{"compound": "Ti2Se3", "space_group": "P-31c", "system": "neutral titanium vacancy (V_Ti) (site 1 of 3), supercell of 40 atoms, under titanium-rich conditions", "method": "r²SCAN", "defect formation energy [eV]": 2.57}
{"compound": "C14 TaCo2", "space_group": "P63/mmc", "system": "Sn substituting for Co (site 2 of 2), 1 in 24", "method": "PBEsol", "average DOS within approximately ±0.4 eV of the Fermi level [states/eV per atom]": 1.341, "net μ_spin per cell [Bohr magnetons]": 0.000, "largest local magnetic moment (spin contribution) [Bohr magnetons]": 0.000}